Simulation summary

Calculations on Ba₂Pt₂PbGe [P2₁] with r²SCAN yield a net spin moment of 0.00 μ_B/atom.
With r²SCAN, we obtain for InWO₄ [Pmn2₁] a V/N of 17.1 Å3/atom.
Calculations on Rb4SnO4 [P212121] with r²SCAN yield an ε_elec from r2SCAN of 2.79.
Calculations on In₄SeS₄ [I4/m] with GGA-PBEsol yield a net spin moment of 0.00 μ_B/atom.
With r²SCAN+DMFT at 600 K, paramagnetic, with an assumed rate for phonons, we obtain for IrV₂O₆ [P4₂/mnm] (double counting: following, bands: r2scan, kelvin: 600) a ρ_DMFT(600 K) of 528 μΩ-cm.
With HSE06+D3, we obtain for Bi₂SnS₄ [R-3m] a V/N of 24.4 Å3/atom.
Calculations on Sr₁₀Au₅Bi₂Sb₃ [I4/mmm] (temperature: 300) with Boltzmann equation in r²SCAN+rVV10 yield a mean relative spectral width of the phonon modes at 300 K from Boltzmann transport theory at the r²SCAN level of 11.43 %.
With r²SCAN, we obtain for Sc₃ZrNb₂N₆ [Cmcm] a V/N of 11.1 Å3/atom.
With r²SCAN, we obtain for Ba₄Ga₅AlO₁₂Te [I-4] a D_calc of 4.38 g/cm3, an energy relative to competing phases of 22 meV atom⁻¹ and an E_coh of 5.24 eV atom⁻¹.
Calculations on iridium diphosphide (IrP₂) [Fdd2] (wavelength: 630, thickness: 600, diameter: 10, bias: 0.5, gap: HSE06, bands: semilocal) with HSE06, with r²SCAN's spin-orbit correction yield a calculated energy gap of the photodiode's absorbing layer of 1.09 eV.
With r²SCAN+rVV10, we obtain for Ba₃ScSbTeS₃(11-20) surface [P-3] a surface energy of 0.62 J m⁻².
Calculations on Sr₄Sb₂Se(0 2 1) surface [Cc] (alternative termination) with r²SCAN+rVV10 (remark: may be polar) yield a surface energy of 0.83 J m⁻².
Calculations on Sc4ZrAu5 [P4/m] with r²SCAN yield a K0 of 118 GPa.
With HSE, we obtain for Zn₂Be₃Si₅N₁₀ [Pc] a calculated minimum direct energy gap of 5.79 eV, a D_calc of 4.01 g/cm3 and an energy relative to competing phases of 29 meV atom⁻¹.
Calculations on the (10-14) surface of LaYCS [R3m] with r²SCAN yield a surface energy of 0.72 J m⁻².
Calculations on monoclinic aluminum niobate with DD-r²SCANH with spin-orbit coupling yield a calculated VBM–CBM gap of 6.28 eV.
Calculations on Cs2TlInSb2 [C2/c] with HSE yield a calculated minimum direct energy gap of 0.75 eV and a bandgap calculated with spin–orbit coupling (SOC) of 0.13 eV.
With r²SCAN, we obtain for WO3 [R3m] an E_form of -2.30 eV atom⁻¹. Experimentally, WO3 (monoclinic, P21/c) has a formation enthalpy of -842.7 kJ/mol (298 K).
Calculations on TiNbVO6 [Pc] with derived from displacements and Berry phases for the dielectric response (r²SCAN) yield a mean infrared-active phonon frequency of 185 cm⁻¹.
Calculations on Rb2GaAlSn4 [P21] (temperature: 900, bands: hse06, carriers: electrons, doping: 19) with strained cells' levels (r²SCAN, without spin-orbit coupling) yield a deformation potential Ξ of the conduction band of 2.1 eV.
Calculations on Ag₃NOF₁₀(1 -1 0) surface [P1] with r²SCAN+rVV10 (remark: may be polar) yield a surface energy of 0.25 J m⁻².
Calculations on KAl₃SnP₄ [P3m1] with r²SCAN+rVV10 yield a BTE-calculated LTC along the a axis at 300 K using r2SCAN of 15.26 W/(m K), a lattice thermal cond. κ_latt ∥ b (T = 300 K, r2SCAN, Boltzmann eq.) of 15.26 W/(m K), a κL,c(300 K) from DFT (r2SCAN) + phonon BTE of 1.14 W/(m K), a thermal-conductivity-weighted median phonon mean free path at 300 K from r2SCAN BTE calculations of 31.4 nm, an isotope-pure κph at T = 300 K, averaged over directions (BTE, r2SCAN) of 10.76 W/(m K) and a four-phonon contribution to the total scattering rate of heat-carrying phonons at 300 K (BTE, r2SCAN) of 11.5 %.
Calculations on PaFeBi [F-43m] with r²SCAN yield a net spin moment of 0.00 μ_B/atom.
Calculations on CdSbP [P4₁22] (temperature: 300) with Boltzmann equation in PBEsol yield an isotropic average of κph at T = 300 K from the Peierls-Boltzmann equation at the PBEsol level of 1.69 W/(m K), a lowest directional κL at 300 K from the PBEsol phonon Boltzmann transport equation of 1.18 W/(m K), a ratio of κph in the most conductive direction to that in the least conductive (300 K, Boltzmann equation, PBEsol) of 2.31, a mean relative phonon linewidth at 300 K (BTE, PBEsol) of 3.04 % and a fraction of lattice thermal conductivity due to wave-like tunneling at 300 K from the Boltzmann transport equation with PBEsol of 7.64 %.
Calculations on Pt3SnO8 [Pm] with r²SCAN yield a net spin moment of 0.00 μ_B/atom.
Calculations on CoNi2Pt2 [C2/m] with r²SCAN+rVV10 yield a D_calc of 14.95 g/cm3, an energy relative to competing phases of 38 meV atom⁻¹, an E_coh of 5.50 eV atom⁻¹ and a DOS at EF of 1.01 per eV per atom.
With PBE0, we obtain for BeCl2 [P213] a calculated minimum direct energy gap of 6.58 eV, a D_calc of 2.15 g/cm3 and an energy relative to competing phases of 105 meV atom⁻¹. Experiment gives BeCl2 (orthorhombic, Ibam) a density of 1.9 g/cm³.
Calculations on InTaO₂F₄ [P2₁/c] with HSE yield a net spin moment of 0.00 μ_B/atom.
Calculations on a neutral vacancy on the N sublattice (V_N) in ZnMn₄N₅ [I4/m] with r²SCAN yield a vacancy formation energy of the most electronegative element of 0.46 eV and a ΔM_tot per vacancy of 0.30 μB.
With r²SCAN+rVV10, we obtain for Rb2PdP2 [Cmcm] a net spin moment of 0.00 μ_B/atom.
With phonons alone in r²SCAN, at 300 K, we obtain for scandium monoxide (ScO) [Pmmn] a conduction-electron mean free path at 300 K calculated with r2SCAN plus any correction for spin-orbit interaction of 8.7 nm and a ρph(300 K) from r2SCAN with any SOC correction of 41.00 μΩ-cm.
Calculations on rhombohedral germanium telluride with r²SCAN+rVV10 yield a net spin moment of 0.00 μ_B/atom.